Calculated properties

HSE06 gives Nb on the Si site in zircon-type hafnium silicate (remark: a further charge may be stable; the carriers may be the host's own; a charge may not be stable; this method missed its lab check) a lowest stable charge state q of -5 e.
r2SCAN molecular dynamics gives the recoil ejection of SiCl2 from the surface of rearranged form of amorphous SiO2 with OH, then modified (added HCl: 4.1 per nm²) (kick along the outward normal to the group SiCl2 as a whole, which has 2 Si-O bonds to the surface and whose Si lies 2.29 Å below the highest atom, 1.45 nm² cell at 0 K, one trajectory after a recoil of 24.4 eV, the departing fragment being the kicked atoms with any ligands that hung on them, less any that have broken away) (remark: a learned potential made the glass) a force pulling the departing fragment back at t = 7.84 fs of 7.64 eV/Å, a force pulling the departing fragment back at t = 15.82 fs of 8.73 eV/Å, a force pulling the departing fragment back at t = 25.54 fs of 8.39 eV/Å, a force pulling the departing fragment back at t = 35.95 fs of 4.04 eV/Å, a force pulling the departing fragment back at t = 47.95 fs of 4.33 eV/Å and a force pulling the departing fragment back at t = 61.45 fs of 4.97 eV/Å.
DD-PBE0 on HSE06 geometries predicts that a complex of Ga on the Zr site and the O vacancy in monoclinic zirconia (charge -2, spin 1/2, on the O site with 3 Zr at a mean 2.09 Å, about C1 symmetry, nucleus: Zr with 7 O at 2.05 to 2.28 Å, 3.38 Å from the atom with the most spin) has a N↑ − N↓ in the atom's Voronoi cell of 0.050 electrons.
r2SCAN+rVV10//rev-vdW-DF2 predicts that HCOOH* → COOH* + H* on EtCp-precovered Rh(111) (1.9 EtCp/nm²) (1.57 nm² cell) (remark: the same calculation in rev-vdW-DF2 missed its lab check on clean surfaces' barriers; any barrier to entering the layer is left out; the slab's lower magnetic state isn't used) has an ETS relative to the gas-phase reactant of -0.44 eV.
ωB97M-V/SMD//B3LYP-D4 gives the SiF3-NHCH3 cluster model of SiCN at the first transition state of silicon–nitrogen bond scission by OH⁻ in water (3 further explicit waters, etchant at 1 mol/L, associative path; at this point: Si-O forms) a WBI(Si–N_leaving) of 0.90, an IAO net charge q(Si) of the central atom of 2.04 e, a leaving-nitrogen IAO charge of -0.91 e and a Wiberg bond order of the Si–O bond being formed of 0.06.
r²SCAN gives Sb on the Ga site in zincblende gallium arsenide (space group #216) (net spin 1 μB at charge +1 and 0 μB at charge 0) a mass-weighted displacement ΔQ between charge states +1 and 0 of 2.68 amu^½ Å and a ΔR_max between charge states +1 and 0 of 0.11 angstrom.
ωB97M-V/SMD//B3LYP-D4 with 12 explicit outer waters gives the reaction [Ni(C3H4N2)2(H2O)4]²⁺ + C3H4N2 ⇌ [Ni(C3H4N2)3(H2O)3]²⁺ + H2O in aqueous solution (ligand, in any protonation state: imidazole) (remark: this method missed its lab check; the method's mean absolute error on like measurements is 2.5 log units) a log stability constant (log₁₀ K) at 25 °C of 2.5 and a standard molar Gibbs energy of reaction at 25 °C of -14.5 kJ mol⁻¹.
HISS predicts that a Si vacancy with added H near the interface of SiO2 on Si0.75Ge0.25(001) strained to Si (3.5 Å into the Si0.75Ge0.25 from interface 1) (remark: one site in one model; a nearby site is lower; a lower state of another sort isn't counted; the defect moves or rebonds away from this site; not checked against measurements) has an energy required to remove the H atom to a free neutral atom at fixed defect charge +1 of 3.76 eV and a binding energy with respect to free atomic hydrogen for a Fermi level at the Si0.75Ge0.25 conduction-band edge (positive means favourable) of 3.81 eV.
r2SCAN+rVV10 predicts that SF6 on bare h-La2O3(0001) (coverage 0.83 per nm², intact) (remark: at best metastable, as a reacted form is lower in r2SCAN+rVV10) has a surface deformation energy of 0.00 eV, an E(adsorbate in adsorbed geometry) − E(relaxed free adsorbate) of 0.00 eV, an adsorbate-surface interaction energy E_int at the adsorbed geometry of -0.31 eV and a change in nonlocal dispersion energy on adsorption of -0.21 eV.
r2SCAN molecular dynamics gives one impact of a neutral 5 eV H atom on clean (110)-oriented tungsten surface (incident along the normal, on a line that passes 0.87 Å from W at the top and 0.84 Å from W 2.1 Å below the top, slab at 0 K, depths below the host's highest atom, negative above it) (remark: one trajectory, not a mean; leaves out the loss to the electrons, which may be larger) a kinetic energy (KE) of the substrate atoms at a simulation time of 9.5 fs of 0.05 eV, a kinetic energy (KE) of the substrate atoms at a simulation time of 11.5 fs of 0.08 eV, a kinetic energy (KE) of the substrate atoms at a simulation time of 16.7 fs of 0.12 eV, a kinetic energy (KE) of the substrate atoms at a simulation time of 21.9 fs of 0.11 eV, a kinetic energy (KE) of the substrate atoms at a simulation time of 29.7 fs of 0.10 eV and a kinetic energy (KE) of the substrate atoms at a simulation time of 35.8 fs of 0.09 eV.
rev-vdW-DF2 gives the rearrangement of adsorbed Ta(NH3)F5 to adsorbed Ta(NH2)(HF)F4 on the N-terminated (10-11) surface of ε-TaN (remark: this method puts whole depositions too far uphill) a ΔE_rxn (species adsorbed separately) of 0.95 eV.
r2SCAN ΔSCF on r2SCAN+rVV10 geometries predicts that a C atom (in C2H5S; bonded to 3 H and C) of reacted EtSH (split into C2H5S (on C) and H (on C)) on clean diamond(100) in the symmetric-dimer (2×1) structure (coverage 0.99 per nm²) (remark: not checked against measurements; other products may be lower) has a C 1s binding energy shift relative to C bonded to 3 H and C in gas-phase ethanethiol of -0.56 eV, an initial-state part of the C 1s shift (relative to C bonded to 3 H and C in gaseous EtSH) of 0.73 eV and a final-state (screening) part of the C 1s shift (relative to C bonded to 3 H and C in gaseous EtSH) of -1.29 eV.
r²SCAN gives diffusion of the interstitial B along the Σ5 (210)[001] symmetric tilt grain boundary in CsCl-type NiAl (remark: not checked against measurements) an E_seg relative to the same defect in bulk NiAl (negative = bound) of -3.27 eV.
PBEsol (partly with r2SCAN force constants) + T-matrix and Boltzmann transport predicts that vanadium on the Ga site in β-gallium oxide (space group #12) (octahedral Ga site, charge +2, no free-carrier scattering, 1e20 defects/cm³) (remark: the same calculation in r2SCAN missed its lab check on dopants that give free carriers; the change in the bonds probably reaches beyond the atoms calculated) has an average defect scattering rate of 1.5 THz phonons from mass contrast alone of 0.035 ns⁻¹, an average defect scattering rate of 2 THz phonons from mass contrast alone of 0.13 ns⁻¹, an average defect scattering rate of 3 THz phonons from mass contrast alone of 0.56 ns⁻¹, an average defect scattering rate of 4 THz phonons from mass contrast alone of 4.5 ns⁻¹ and an average defect scattering rate of 6 THz phonons from mass contrast alone of 7.0 ns⁻¹.
r²SCAN gives a complex of P on the N site and the N vacancy in wurtzite gallium nitride (charge +3, Cs symmetry, local vibrational mode: the 2nd highest of 3, in a phonon gap) a fractional contribution of the defect's phosphorus atom to the kinetic energy of the mode of 0.73, a mode KE fraction on one Ga at 2.25 Å from defect P (higher of 2 values) of 0.12, a squared amplitude of the normalised mass-weighted eigenvector on a Ga atom 2.25 Å from the defect P, smaller of 2 such values of 0.11 and a vibration angle of the defect's P atom with respect to the c-axis of 88 degrees.
LAK on r2SCAN geometries gives a Zn atom (bonded to 4 O; 3.75 Å from the defect) at an O vacancy holding one H (charge +1; as H on metal; the missing O was bonded to 1 Ga and 2 Zn; nearest metals Ga at 1.8 Å, Zn at 1.9 Å, Zn at 2.4 Å, Zn at 3.3 Å and Zn at 3.6 Å) in amorphous Ga-Zn-O with Ga:Zn = 1:5 (remark: such values missed their lab check; a learned potential made the glass) a zinc-67 quadrupolar coupling C_Q of 27.1 MHz.
PW6B95-D3(BJ)//ωB97X-D3(BJ) (ωB97X-V for some structures) gives the gas-phase reaction MoO2(acac)2 + cyclo[NHSiH2NHSiH2] → MoO2(NHSiH2NHSiH2OC(CH3)(CHC(O)(CH3)))(acac) (second reactant: a molecular model of a silazane ring of two Si; surface modeled: silicon nitride; acac: acetylacetonate) (remark: not checked against measurements; another of the model's groups binds in the highest saddle, which may lie too low; a structure keeps a stray imaginary mode; part of the path wasn't followed, so the barrier may be higher) an enthalpic barrier at 298 K from infinitely separated reactants along the singlet reaction path of 20.0 kJ mol⁻¹.
HSE06 predicts that Sc on the Ti site in tausonite (strontium titanate) (remark: not checked against measurements) has a highest thermodynamically stable charge state of 1 e and a lowest stable charge state q of -1 e.
harmonic transition-state theory on r2SCAN+rVV10//rev-vdW-DF2 gives the loss of one I atom from adsorbed CH2CH2I to the Ru(0001) surface, leaving C2H4* and I* (remark: the same calculation in rev-vdW-DF2 missed its lab check on barriers; no saddle, as the path falls straight to the products; a reactant or product has no intact minimum) a log10(k_rev/s⁻¹) at 300 °C, per site at unit coverages of -9.2.
harmonic transition-state theory on RPBE//rev-vdW-DF2 gives the reaction TiBr4* → TiBr3* + Br* on Al-terminated γ-TiAl(110) precovered with 8.8 CH3 per nm² (1.37 nm² cell) (remark: the surface itself rearranges; the layer rearranges into a lower form than its reference; counts from the reactant's rearranged layer; the top may be too high, as its layer is in a higher form than the reactant's; the search may have missed a lower arrangement of the layer; may include a further rebuilding of the surface; the layer is metastable; only an estimate, as no saddle converged; may be too fast, as any rise to the separated fragments isn't counted; the reactant is unbound in this method, so this means little) a log10 k_fwd (s⁻¹) at 200 °C of -0.8, a log10 k_fwd (s⁻¹) at 300 °C of 1.4 and a log10 k_fwd (s⁻¹) at 400 °C of 2.9.
ωB97M-V//ωB97X-D3(BJ) gives the gas-phase ligand exchange Cu(dmap)2 + AlCl3 → Cu(dmap)Cl + Al(dmap)Cl2 (dmap: 1-dimethylamino-2-propoxide) (remark: not checked against measurements) a ΔrH(298 K) of -124.0 kJ mol⁻¹, a reaction Gibbs free energy (T = 100 °C, p = 1 bar) of -132.6 kJ mol⁻¹, a reaction Gibbs free energy (T = 200 °C, p = 1 bar) of -135.0 kJ mol⁻¹, a reaction Gibbs free energy (T = 300 °C, p = 1 bar) of -137.3 kJ mol⁻¹ and a reaction Gibbs free energy (T = 400 °C, p = 1 bar) of -139.7 kJ mol⁻¹.
r2SCAN+rVV10//rev-vdW-DF2 predicts that the reaction CNH* → NH* + C* on Si-terminated HfSi(210) (axes b < c < a) (remark: the same calculation in rev-vdW-DF2 missed its lab check; the surface itself rearranges; a much lower path may exist) has an intrinsic activation energy of the surface step, from the adsorbed reactant of 1.32 eV.
DD-PBE0 on HSE06 geometries gives a complex of Cl on the O site and N on the O site in α-alumina (space group #167) (charge +1, spin 1/2, about C1 symmetry, nucleus: Al with 5 O at 1.87 to 1.99 Å and 1 N at 1.93 Å, 1.93 Å from the atom with the most spin) (remark: the isotropic part lacks core polarization) a ²⁷Al Fermi contact coupling A_iso of -19.6 MHz and a ²⁷Al dipolar hyperfine coupling b (A∥ = a_iso + 2b) of 1.27 MHz.
rev-vdW-DF2 predicts that CH2CH2I adsorbed on Ir(111) precovered with 2.9 PF3 per nm² (1.03 nm² cell) has a net QTAIM charge on the adsorbate of 0.24 e, a Δφ on adsorption of -0.71 eV and a maximum harmonic vibrational wavenumber of the adsorbate of 3050 cm-1.
PBEsol gives the band of the antisymmetric W-C stretch of C bonded to O and W (one mode per cell) at the reacting site after the step W(CO)6 → W(CO)5* + CO* on Mo(110) with no preadsorbed species (1.1 nm² cell) (remark: not checked against measurements; the product may have lower forms) an out-of-plane IR intensity per cell of 0.6 km/mol.
PBEsol on HSE06 geometries predicts that a complex of N on the C site and a Si-on-C antisite in 4H-silicon carbide (4H polytype, charge 0, spin 1/2, on the hexagonal site of C and the quasi-cubic site of C, about Cs symmetry, nucleus: Si with 2 C at 1.87 Å, 1 N at 1.91 Å and 1 Si at 2.17 Å, with the most spin) (remark: this charge is never the stable one) has a N↑ − N↓ in the atom's Voronoi cell of 0.135 electrons.
HISS gives interstitial O near the a-SiO2/a-InGaZnO4 interface (model 2) (1.1 Å into the amorphous SiO2 from interface 2, bonded to 1 In + 1 O at charge +1, bonded to 3 In at charge -2) (remark: one site in one model; a metastable level in HSE06; includes a wider rearrangement of the stack; the defect moves or rebonds away from this site; not converged with the cell's size; the same calculation in HSE06 missed its lab check) a -1/-2 trap level above the valence band edge of amorphous InGaZnO4 of 1.51 eV.
PBE0-D3(BJ)//ωB97X-D3(BJ) gives gaseous Ru(CO)2(tBu-dad) (name: dicarbonyl(1,4-di-tert-butyl-1,4-diazabutadiene)ruthenium) (remark: not checked against measurements) a vertical detachment energy of the anion of 1.81 eV.
ωB97M-V/SMD//B3LYP-D4 predicts that the aqueous cleavage of the Ti-O bond of Ti(OH)3-OTi(OH)3 (a cluster model of TiO2) by OH⁻ (4 further explicit waters, etchant at 1 mol/L, hydrolysis) (remark: this method missed its lab check; the metal has fewer neighbors than in many solids, so may react far more easily than its film; the metal may hold too few waters; ωB97M-V's barriers on metals are below measured ones; forms with a further bridge, which can be much lower, were left out) has a Gibbs free energy barrier at 25 °C (largest rise from the reactants or any preceding minimum) of 37.7 kJ mol⁻¹ and a log10(k_Eyring/s⁻¹) per bond at 25 °C with 1 mol/L etchant of 6.2.
B2GP-PLYP-D3(BJ)//ωB97X-D3(BJ) gives the gas-phase ion-pair formation e⁻ + PtCl2(cod) → PtCl(cod)⁺ + Cl⁻ + e⁻ (cod: 1,5-cyclooctadiene) (remark: not checked against measurements) a thermodynamic threshold (T = 0 K) of 6.82 eV.
PBEsol predicts that the band of the symmetric C-H stretch of CH3 bonded to Si (3 modes per cell) at the reacting site after the step S-H* + SiMe3(NMe2) → S-SiMe3* + HNMe2 on H2S/zb-ZnS(110) (one molecule per top-layer Zn, 1/3 dissociated into SH and H) (1.2 nm² cell) (remark: the product may have lower forms) has an intensity-weighted average harmonic wavenumber of 2945 cm-1.
PBEsol gives diffusion of the interstitial N along the coincidence interface of IrAl(110) with O-terminated α-quartz SiO2(0001) (matched at 10:6 surface cells, rotated by 0°, SiO2 strained by 1.4% and -0.6%) (remark: the same calculation in r2SCAN missed its lab check; an idealized interface) an activation energy for migration along [001] of 2.18 eV, an activation energy for migration along [1-10] of 1.97 eV, an excess migration barrier over bulk for the easiest direction of 1.48 eV and a migration barrier in the easiest direction minus the bulk's, plus the segregation energy of -1.74 eV.